First-principles data

crystal  space group  system  method  result  experiment
NaFeSO4F  #2  substitutional H on the O site (H_O) (site 4 of 4), 1 in every 16 substituted  DFT-r2SCAN  lattice constant a 5.560 Å; lattice constant b 5.396 Å; lattice constant c 7.146 Å; mean distance from the doped site to its nearest neighbour 1.547 Å; change in volume per atom 0.133 %  -
Cu2Sb-type MnAlGe  -  substitutional Sb on the Al site (Sb_Al), 1 in every 8 substituted  DFT-r2SCAN  lattice constant a 3.958 Å; lattice constant c 6.003 Å; mean distance from the doped site to its 9 nearest neighbours 2.796 Å; change in volume per atom 5.543 %  -
Mg4SnTe5  #44  -  DFT-HSE06  lattice constant a 4.582 Å; lattice constant b 23.92 Å; lattice constant c 6.536 Å; density 3.958 g/cm³; mean distance to the nearest neighbour 2.821 Å; mean distance from Te to its 4 nearest neighbours 2.863 Å  -
Y5N  #166  substitutional P on the N site (P_N), 1 in every 4 substituted  DFT-r2SCAN  lattice constant a 3.607 Å; lattice constant c 44.97 Å; mean distance from the doped site to its 6 nearest neighbours 2.641 Å; change in volume per atom 4.499 %  -
Ba3Ta2O8  #166  substitutional Ti on the Ta site (Ti_Ta), 1 in every 4 substituted  DFT-r2SCAN  lattice constant a 6.048 Å; lattice constant c 21.35 Å; mean distance from the doped site to its 4 nearest neighbours 1.815 Å; change in volume per atom -0.824 %  -
ReO3-type WO3  -  substitutional Sn on the W site (Sn_W), 1 in every 8 substituted  DFT-r2SCAN  lattice constant a 3.835 Å; mean distance from the doped site to its 6 nearest neighbours 2.001 Å; change in volume per atom 2.159 %  -
rock-salt YN  Fm-3m  -  DFT-r2SCAN  lattice constant a 4.896 Å  a = 4.877 Å (NaCl type, 296 K)
Sb4Te3  #166  substitutional Mn on the Sb site (Mn_Sb) (6-fold site), 1 in every 28 substituted  DFT-r2SCAN  lattice constant a 4.293 Å; lattice constant c 43.50 Å; mean distance from the doped site to its 6 nearest neighbours 2.944 Å; change in volume per atom -0.869 %  -